{"compound": "Al4 La1", "space_group": "I4/mmm, #139", "method": "r2SCAN, from the Fermi surface", "mean plasma frequency [eV]": 5.03}
{"compound": "Rb2HgCd2Te4", "space_group": "I222", "system": "(010) surface", "method": "r2SCAN+rVV10", "ionization energy [eV]": 4.81}
{"compound": "As1 Ca1 Ga1 O4 Sr2 Zn1", "space_group": "P2_1/m, #11", "method": "DFT-r2SCAN", "formation energy [eV per atom]": -2.26}
{"compound": "B6 C1 P6 Si1", "space_group": "R3m, #160", "method": "r2SCAN+rVV10, at 300 K with vibrations", "volume at 300 K with vibrations by r2SCAN [Å³ per atom]": 11.56}
{"compound": "Ge1 Li2 Mg1 Se4", "space_group": "Pmn2_1, #31", "system": "(110) slab", "method": "r2SCAN+rVV10", "surface energy [J/m²]": 0.41}
{"compound": "S1 Si1 Te1", "space_group": "P2_1/c, #14", "method": "r2SCAN+D4", "density [g/cm³]": 3.51, "energy above competing phases [meV/atom]": 26}
{"compound": "Be3 Ca4 F12 O4 Se1", "space_group": "P1, #1", "method": "r2SCAN+rVV10", "shear modulus [GPa]": 37, "Young's modulus [GPa]": 95}
{"compound": "π-SmBO3", "space_group": "C2/c", "method": "DFT-r2SCAN", "shear modulus [GPa]": 96, "Young's modulus [GPa]": 242}
{"compound": "thallium lead trichloride (TlPbCl3)", "space_group": "Pnma, #62", "method": "r2SCAN+rVV10", "formation energy [eV per atom]": -1.33}
{"compound": "(NO2)8(PClF5)(PF6)7", "space_group": "Amm2", "method": "HSE06+D3", "volume [Å³ per atom]": 12.8}
{"compound": "K2 Sc6 Te9", "space_group": "P-62m, #189", "method": "DFT-PBEsol", "shear modulus [GPa]": 18, "Young's modulus [GPa]": 46}
{"compound": "LiY7Ni7TiF40", "space_group": "P1", "method": "r2SCAN+U", "bulk modulus [GPa]": 59}
{"compound": "Nb4VBi2", "space_group": "I4/mmm", "method": "DFT-r2SCAN", "theoretical band gap [eV]": 0.00}
{"compound": "Ba2 Cs1 Nb3 O10", "space_group": "P4/mmm, #123", "method": "DFT-r2SCAN", "magnetic moment [μB per atom]": 0.00}
{"compound": "TiMnCo", "space_group": "Cmcm", "method": "DFT-r2SCAN", "mean energy of a set of vacancies [eV]": 2.54}
{"compound": "gahnite (zinc aluminate)", "method": "an optimally tuned hybrid (PBE-based, with a spin-orbit correction)", "theoretical excess of the least direct gap over the band gap, by the optimally tuned hybrid [eV]": 0.00}
{"compound": "Ag24 Ca7 F48 Li1", "space_group": "Cm, #8", "method": "DFT-HSE06", "formation energy [eV per atom]": -1.91}
{"compound": "Ni7CuGe2Si2", "space_group": "P-62m", "method": "DFT-r2SCAN", "density [g/cm³]": 8.10, "energy above competing phases [meV/atom]": 20, "cohesive energy [eV/atom]": 4.82, "states at Fermi level [per eV per atom]": 0.19}
{"compound": "La5 Rh1 Te4", "space_group": "P4/nmm, #129", "method": "DFT-PBEsol", "density [g/cm³]": 6.90, "energy above competing phases [meV/atom]": 58, "states at Fermi level [per eV per atom]": 0.66}
{"compound": "Cs2TeI6", "space_group": "Fm-3m", "method": "DFT-r2SCAN", "density [g/cm³]": 4.55, "energy above competing phases [meV/atom]": -73, "cohesive energy [eV/atom]": 2.19, "experiment": "density = 4.83 g/cm³ (K2PtCl6 type, calculated from X-ray cell, X-ray powder diffraction)"}
{"compound": "double perovskite Ba2MgUO6", "system": "element: O, face: (1 0 0)", "method": "DFT-r2SCAN", "energy of a vacancy of O in a face [eV]": 4.21}
{"compound": "KSbO3-type La3Ir3O11", "system": "neutral O vacancy defect", "method": "DFT-r2SCAN", "change of the net moment by a vacancy [μB]": 1.54}
{"compound": "Mo1 O7 Rb1 Re1", "space_group": "Cmc2_1, #36", "system": "(130) slab", "method": "r2SCAN+U+rVV10", "surface energy [J/m²]": 0.42}
{"compound": "TaNb2Sn", "space_group": "P4/nmm", "method": "DFT-r2SCAN", "formation energy [eV per atom]": 0.00}